1. pristine Al(111), ordered monolayer of the phosphonic acid C4H11O3P (R-PO(OH)2 → RPO3* + H2, R = butyl): rev-vdW-DF2 (remark: this kind of calculation missed its lab check; at one density or more, the molecules pull a cation off the surface, and may etch it) optimal packing density among 3.63, 4.15 and 4.84 (lowest energy per molecule) 4.84 molecules/nm²
2. pristine Ag(111), ordered monolayer of the phosphonic acid C4H11O3P (R-PO(OH)2 → RPO3* + H2, R = butyl): rev-vdW-DF2 (remark: this kind of calculation missed its lab check) optimal packing density among 3.47, 3.97 and 4.63 (lowest energy per molecule) 3.47 molecules/nm²
3. pristine Re(0001), ordered monolayer of the amine C4H11N (R-NH2 → RNH2*, R = butyl): optB88-vdW on rev-vdW-DF2 geometries (remark: this kind of calculation missed its lab check) optimal packing density among 3.81, 4.36 and 5.08 (lowest energy per molecule) 3.81 molecules/nm²
4. clean β-Ga2O3(010) slab, ordered monolayer of the sulfonic acid C8H18O3S (R-SO3H → RSO3* + H*, R = octyl, H* on a surface anion): r2SCAN+rVV10 on rev-vdW-DF2 geometries (remark: this kind of calculation missed its lab check) optimal packing density among 1.46, 2.91 and 4.37 (lowest energy per molecule) 1.46 molecules/nm²
5. pristine Ru(0001), ordered monolayer of the phosphonic acid C7H9O3P (R-PO(OH)2 → RPO3H* + ½ H2, R = benzyl): optB88-vdW on rev-vdW-DF2 geometries (remark: this kind of calculation missed its lab check) optimal packing density among 3.17, 3.97 and 4.54 (lowest energy per molecule) 3.97 molecules/nm²
6. bare Cu(111), ordered monolayer of the alcohol C10H5F17O (R-OH → RO* + ½ H2, R = 1H,1H,2H,2H-perfluorodecyl): rev-vdW-DF2 (remark: this kind of calculation missed its lab check) optimal packing density among 2.6, 3.04 and 3.64 (lowest energy per molecule) 3.04 molecules/nm²
7. bare AlN(10-10), ordered monolayer of the amine C12H27N (R-NH2 → RNH2*, R = dodecyl): optB88-vdW on rev-vdW-DF2 geometries (remark: this kind of calculation missed its lab check; at one density or more, protons moved, so the layer isn't quite the equation's product) optimal packing density among 2.59, 3.24 and 4.32 (lowest energy per molecule) 2.59 molecules/nm²
8. pristine Ni(111), ordered monolayer of the alkyne C8H6 (R-C≡CH → RCC* + ½ H2, R = phenyl): BEEF-vdW on rev-vdW-DF2 geometries (remark: this kind of calculation missed its lab check) optimal packing density among 3.21, 3.85 and 4.81 (lowest energy per molecule) 3.85 molecules/nm²
9. pristine Rh(111), ordered monolayer of the sulfonic acid C6H6O3S (R-SO3H → RSO3* + ½ H2, R = phenyl): BEEF-vdW on rev-vdW-DF2 geometries (remark: this kind of calculation missed its lab check) optimal packing density among 3.22, 4.02 and 4.6 (lowest energy per molecule) 4.02 molecules/nm²
10. clean rutile SnO2(110), ordered monolayer of the phosphonic acid C11H26NO3P (R-PO(OH)2 → RPO3H* + H*, R = 11-aminoundecyl, H* on a surface anion): BEEF-vdW on rev-vdW-DF2 geometries (remark: this kind of calculation missed its lab check; sensitive to the slab's thickness; at one density or more, not every molecule is bonded to the surface; at one density or more, a proton has passed between the heads, so the equation gives their average form; at one density or more, protons moved, so the layer isn't quite the equation's product) optimal packing density among 2.33, 3.11 and 4.66 (lowest energy per molecule) 2.33 molecules/nm²
11. bare RuAl(110) surface, ordered monolayer of the phosphonic acid C12H27O3P (R-PO(OH)2 → RPO3H* + ½ H2, R = dodecyl): BEEF-vdW on rev-vdW-DF2 geometries (remark: this kind of calculation missed its lab check; r2SCAN+rVV10's magnetism here may be an artefact) most favorable packing density by energy per molecule (3.19 or 3.99) 3.99 molecules/nm²
12. bare TiC(100) surface, ordered monolayer of the phosphonic acid C6H7O3P (R-PO(OH)2 → RPO3H* + ½ H2, R = phenyl): rev-vdW-DF2 (remark: this kind of calculation missed its lab check) optimal packing density among 3.06, 3.57 and 4.29 (lowest energy per molecule) 3.57 molecules/nm²